Within HSE, the Sb_Ge-Al_Ge complex in diamond-cubic Ge (ground-state configuration in each charge state) is found to have a lowest principal value of the force dipole tensor at defect charge q = 0 (positive when it dilates the crystal) of 5.6 eV, a P2 (q = 0), elastic dipole tensor eigenvalue with P1 ≤ P2 ≤ P3 (positive for expansion) of 6.2 eV and a maximum eigenvalue of the elastic dipole tensor Pij for q = 0 (positive = expansive) of 6.2 eV.
Within HSE, O on C's site next to a vacancy of C in C (Fd-3m) (in its lowest form at each charge) is found to have a lowest principal value of the force dipole tensor at defect charge q = +1, Fermi level at the top of the valence band (positive when it dilates the crystal) of -6.6 eV, an elastic dipole tensor, middle principal component, q = +1, EF at VBM, positive if the defect expands the lattice of 3.3 eV and an elastic dipole tensor, max. principal value (q = +1, EF at VBM, > 0 for expansion) of 10.0 eV.